Simulation summary

formula; symmetry; theory; result
orthorhombic Au₄InBi; No. 63; r2SCAN; "n(Au 5d) per atom summed over filled states 9.7; Au 5d-band center vs. EF (occupied states) -4.52 eV; n(In 5s) per atom summed over filled states 1.4; In 5s-band center vs. EF (occupied states) -5.41 eV; n(In 5p) per atom summed over filled states 2.1; In 5p-band center vs. EF (occupied states) -3.67 eV"
Ba4SrAg5; P4/mmm; r2SCAN; "n(Ba 5p) per atom summed over filled states 6.0; Ba 5p-band center vs. EF (occupied states) -14.40 eV; n(Ag 4d) per atom summed over filled states 9.9; Ag 4d-band center vs. EF (occupied states) -4.89 eV"
orthorhombic TiAu₅Zn₄; No. 47; r2SCAN; "n(Ti 3d) per atom summed over filled states 2.9; Ti 3d-band center vs. EF (occupied states) -1.88 eV; n(Au 5d) per atom summed over filled states 9.7; Au 5d-band center vs. EF (occupied states) -5.14 eV; n(Zn 3d) per atom summed over filled states 10; Zn 3d-band center vs. EF (occupied states) -7.89 eV"
monoclinic Li₃Ca₂RuO₆; No. 12; r2SCAN; "n(Ru 4d) per atom summed over filled states 5.6; normalized first moment of the occupied Ru 4d projected density of states about the VBM -4.02 eV; n(O 2p) per atom summed over filled states 5.2; normalized first moment of the occupied O 2p projected density of states about the VBM -2.35 eV"
monoclinic Co₂SnGe; No. 14; r2SCAN; "n(Co 3d) per atom summed over filled states 8.0; Co 3d-band center vs. EF (occupied states) -1.44 eV; n(Sn 5s) per atom summed over filled states 1.4; Sn 5s-band center vs. EF (occupied states) -7.37 eV; n(Sn 5p) per atom summed over filled states 2.6; Sn 5p-band center vs. EF (occupied states) -3.41 eV"
Cs2NiPuO6; P-3m1; r²SCAN+U; "n(Cs 5p) per atom summed over filled states 5.9; normalized first moment of the occupied Cs 5p projected density of states about the VBM -6.77 eV; n(Ni 3d) per atom summed over filled states 8.2; normalized first moment of the occupied Ni 3d projected density of states about the VBM -2.88 eV; n(Pu 6d) per atom summed over filled states 1.6; normalized first moment of the occupied Pu 6d projected density of states about the VBM -4.04 eV"
YCrTeO6; P-31c; r²SCAN+U; "n(Y 4d) per atom summed over filled states 1.0; normalized first moment of the occupied Y 4d projected density of states about the VBM -3.82 eV; n(Cr 3d) per atom summed over filled states 4.1; normalized first moment of the occupied Cr 3d projected density of states about the VBM -1.95 eV; n(Te 5s) per atom summed over filled states 0.7; normalized first moment of the occupied Te 5s projected density of states about the VBM -9.95 eV"
MoPt12In3; P4/mmm; r2SCAN; "n(In 5p) per atom summed over filled states 2.1; In 5p-band center vs. EF (occupied states) -4.79 eV"
monoclinic Cs₂UBr₅F; No. 8; r²SCAN+U; "n(Cs 5p) per atom summed over filled states 6.0; normalized first moment of the occupied Cs 5p projected density of states about the VBM -7.57 eV; n(U 6d) per atom summed over filled states 1.7; normalized first moment of the occupied U 6d projected density of states about the VBM -3.03 eV; n(U 5f) per atom summed over filled states 2.8; normalized first moment of the occupied U 5f projected density of states about the VBM -0.75 eV"
cubic Cu₂S; No. 224; r2SCAN; "n(Cu 3d) per atom summed over filled states 9.7; normalized first moment of the occupied Cu 3d projected density of states about the VBM -1.55 eV; n(S 3p) per atom summed over filled states 5.0; normalized first moment of the occupied S 3p projected density of states about the VBM -4.03 eV"
tetragonal CoMnFeS₄; No. 91; r2SCAN; "n(Co 3d) per atom summed over filled states 7.5; Co 3d-band center vs. EF (occupied states) -2.75 eV; n(Mn 3d) per atom summed over filled states 5.3; Mn 3d-band center vs. EF (occupied states) -3.50 eV; n(Fe 3d) per atom summed over filled states 6.2; Fe 3d-band center vs. EF (occupied states) -4.19 eV"
monoclinic Rb₂Pm₂NpS₆; No. 12; r²SCAN+rVV10; "n(S 3p) per atom summed over filled states 4.8; normalized first moment of the occupied S 3p projected density of states about the VBM -1.79 eV"
NiPd2AuAl4; R-3m; r2SCAN; "n(Ni 3d) per atom summed over filled states 9.0; Ni 3d-band center vs. EF (occupied states) -2.12 eV; n(Pd 4d) per atom summed over filled states 9.4; Pd 4d-band center vs. EF (occupied states) -4.26 eV; n(Au 5d) per atom summed over filled states 9.6; Au 5d-band center vs. EF (occupied states) -6.24 eV"
orthorhombic PdPt₃Ge₂; No. 26; r2SCAN; "n(Ge 4p) per atom summed over filled states 2.8; Ge 4p-band center vs. EF (occupied states) -5.03 eV"
cubic NaYB₁₂; No. 225; r2SCAN; "n(Y 4d) per atom summed over filled states 1.3; Y 4d-band center vs. EF (occupied states) -4.48 eV; n(B 2p) per atom summed over filled states 2.5; B 2p-band center vs. EF (occupied states) -4.56 eV"
orthorhombic BaPd₅Sn₃; No. 63; r2SCAN; "n(Ba 5p) per atom summed over filled states 6.0; Ba 5p-band center vs. EF (occupied states) -13.84 eV; n(Pd 4d) per atom summed over filled states 9.4; Pd 4d-band center vs. EF (occupied states) -3.06 eV; n(Sn 5s) per atom summed over filled states 1.5; Sn 5s-band center vs. EF (occupied states) -7.67 eV"
La6RuAg5; Cmmm; r2SCAN; "n(La 5d) per atom summed over filled states 2.3; La 5d-band center vs. EF (occupied states) -1.77 eV; n(La 4f) per atom summed over filled states 0.2; La 4f-band center vs. EF (occupied states) -1.54 eV; n(Ru 4d) per atom summed over filled states 7.4; Ru 4d-band center vs. EF (occupied states) -1.73 eV"
Mn3SnO8; P2; r²SCAN+U; "n(O 2p) per atom summed over filled states 4.9; normalized first moment of the occupied O 2p projected density of states about the VBM -2.93 eV"
Ba4Pd3ThO12; R-3m; r2SCAN; "n(Th 5f) per atom summed over filled states 0.8; normalized first moment of the occupied Th 5f projected density of states about the VBM -1.89 eV; n(O 2p) per atom summed over filled states 5.0; normalized first moment of the occupied O 2p projected density of states about the VBM -2.33 eV"
monoclinic Fr₂GeSe₄; No. 12; r²SCAN+rVV10; "n(Ge 4s) per atom summed over filled states 1.3; normalized first moment of the occupied Ge 4s projected density of states about the VBM -9.35 eV; n(Ge 4p) per atom summed over filled states 2.3; n(Se 4p) per atom summed over filled states 4.6; normalized first moment of the occupied Se 4p projected density of states about the VBM -1.89 eV"
tetragonal Ba₅Cu₂In; No. 140; r2SCAN; "n(Ba 5p) per atom summed over filled states 6.0; Ba 5p-band center vs. EF (occupied states) -14.53 eV; n(Cu 3d) per atom summed over filled states 9.9; Cu 3d-band center vs. EF (occupied states) -2.87 eV; n(In 5s) per atom summed over filled states 1.7; In 5s-band center vs. EF (occupied states) -5.00 eV"
rhombohedral La₂Fe₂Co₁₅; No. 166; r2SCAN; "n(La 5d) per atom summed over filled states 2.6; La 5d-band center vs. EF (occupied states) -2.81 eV; n(La 4f) per atom summed over filled states 0.2; La 4f-band center vs. EF (occupied states) -1.96 eV; n(Fe 3d) per atom summed over filled states 6.7; Fe 3d-band center vs. EF (occupied states) -3.08 eV"
monoclinic K₂Cd(N₃)₄; No. 12; r2SCAN; "n(K 3p) per atom summed over filled states 6.0; normalized first moment of the occupied K 3p projected density of states about the VBM -12.30 eV; n(Cd 4d) per atom summed over filled states 10; normalized first moment of the occupied Cd 4d projected density of states about the VBM -7.21 eV; n(N 2p) per atom summed over filled states 3.3; normalized first moment of the occupied N 2p projected density of states about the VBM -4.42 eV"
orthorhombic Ca₂ZnAsP; No. 36; r2SCAN; "n(Zn 3d) per atom summed over filled states 10; normalized first moment of the occupied Zn 3d projected density of states about the VBM -7.20 eV; n(As 4s) per atom summed over filled states 1.8; normalized first moment of the occupied As 4s projected density of states about the VBM -10.27 eV; n(As 4p) per atom summed over filled states 4.9; normalized first moment of the occupied As 4p projected density of states about the VBM -1.92 eV"